First-principles data

Within r2SCAN+rVV10, HNEtMe adsorbed on α-cristobalite SiO2(101) with 4.9 single silanols per nm² (coverage 0.61 per nm², reacted: C3H10N (with H from the surface, unbound)) (remark: this method missed its lab check; other products may be lower) is found to have a reactive adsorption energy from the gas (negative if exothermic) of -1.02 eV.

Within optB88-vdW//rev-vdW-DF2, SiHCH3 adsorbed on Si-terminated IrSi(011) (axes b < a < c) (remark: the same calculation in rev-vdW-DF2 missed its lab check) is found to have a ΔE_f (vs. CH4(g), SiH4(g), H2(g)) of -1.14 eV.

SiH2I* → SiHI* + H* on Mo(110) was studied in rev-vdW-DF2 (remark: not checked against measurements), where its reaction energy with each species adsorbed separately equals -0.46 eV.

The reaction N-H* + Ru(tmm)(CO)3 → N-Ru(CO)3(tmm·H)* (Ru(tmm)(CO)3 = tricarbonyl(trimethylenemethane)ruthenium) at a full inhibitor layer of butylamine (bound by BuNH2 → C4H11N*; 1.7 per nm²) on amorphous Si3N4 surface with 4.3 NH2 nm⁻² and 4.3 NH nm⁻² (slab cell with a surface area of 1.16 nm²) was studied in r2SCAN+rVV10 (remark: not checked against measurements; a higher saddle may lie on the way; an unconfirmed saddle; its edge-sharing tetrahedra may be unusually reactive; one patch of a glass that a learned potential made; the slab has a lower form), where its energy of the transition state with respect to the separated reactants equals 0.50 eV, its activation barrier from the adsorbed state equals 1.28 eV and its transition-state destabilization by the inhibitor (positive if raised), inhibited minus uninhibited surface at their respective best sites equals 0.12 eV.

Within r²SCAN, a Ga atom (bonded to 4 O; 3.80 Å from the defect) at interstitial H (charge -1; as H on metal; nearest metals Zn at 1.7 Å, Zn at 1.7 Å, Ga at 3.3 Å, Zn at 3.5 Å and In at 3.7 Å) in InGaZnO4 in a low-density amorphous state at 5.53 g/cm³ (remark: such values missed their lab check; a learned potential made the glass; usually not the lowest form at this charge) is found to have a C_Q(⁷¹Ga) of -11.1 MHz and an EFG asymmetry parameter η of 0.25.

Br on N's site in wurtzite GaN (P63mc) (in the growth that favours it most, with chemical potentials relative to the elements of -1.31 eV for Br and -1.3 eV for N) was studied in r2SCAN with HSE06 band edges + a hydrogenic model with r2SCAN's band mass (remark: not converged with the cell's size; not checked against measurements), where its formation energy at the VBM for charge state +1 equals 2.68 eV and its formation energy at the VBM for charge state 0 equals 5.87 eV.

Within rev-vdW-DF2//r2SCAN+rVV10, the removal of one surface atom as H2O(g) on initially adsorbate-free monoclinic HfO2(001) (restructured, HBr uptake of 2.8 molecules nm⁻²) (A = 1.05 nm² per surface cell) (remark: not checked against measurements; an upper bound) is found to have a removal energy of the most easily removed site found, with surface species providing any ligands of 1.70 eV.

the product complex of the gas-phase silylation RuCl2(CO)3 + Si2H6 → Ru(SiH3)Cl(CO)3 + SiH3Cl (singlet) was studied in ωB97X-D3(BJ), where its distance between the Si and Cl atoms that become bonded in the reaction equals 2.03 angstrom and its bond order (Mayer) of the Si–Cl bond formed on going from reactants to products equals 1.18.

Within r2SCAN+rVV10//rev-vdW-DF2, SiI2OCH(CH2N(CH3)2)(CH3) at the Si-terminated NiSi2 (111) surface (remark: the same calculation in rev-vdW-DF2 missed its lab check) is found to have a formation energy (against CH4(g), NH3(g), H2O(g), SiH4(g), HI(g) and H2(g)) of 0.79 eV.

Within r2SCAN+rVV10, the band of the Si-Cl stretch of Cl bonded to Si (mixed with the motion of the slab's own bonds; one mode per cell) at the reacting site before the step Cl* + H* → HCl(g) (at two bonded surface atoms (Si-Cl and Si-H)) on Si(110) surface with all other sites capped by H (A_cell = 1.3 nm²) is found to have a bond length averaged over the stretching bonds of 2.090 angstrom, a bond-parallel Cartesian force constant k_∥ between the two bonded atoms of 12.7 eV/Å² and a contribution of the assigned motion to the band of 79 %.

Within PBEsol, the ledge along [1-11] on the (110)-oriented surface of cubic nickel monoaluminide (Pm-3m, no. 221) (unreconstructed monatomic step, vicinal (6 5 -1) surface, terrace width 12.9 Å, Ni atom with coordination number 8 (cutoff 2.98 Å)) is found to have an atomic shift from the bulk-truncated position perpendicular to the vicinal plane (positive toward the vacuum) of -0.21 angstrom, an average bond length change relative to bulk of -3.5 % and an ε_d − E_F (occupied states only) of -1.80 eV.

Within RPBE//rev-vdW-DF2, the reaction Co(tmeda)Cl2(g) + 8/3 SiH4(g) → CoSi2(s) + tmeda(g) + 2/3 SiHCl3(g) + 5 H2(g) (tmeda: tetramethylethylenediamine) (remark: this method missed its lab check, putting depositions too far uphill) is found to have an electronic energy of reaction of -2.19 eV, a free energy of reaction, ΔG_r, at 200 °C and a partial pressure of 1 bar for each gas of -3.88 eV, a free energy of reaction, ΔG_r, at 300 °C and a partial pressure of 1 bar for each gas of -4.18 eV and a free energy of reaction, ΔG_r, at 400 °C and a partial pressure of 1 bar for each gas of -4.50 eV.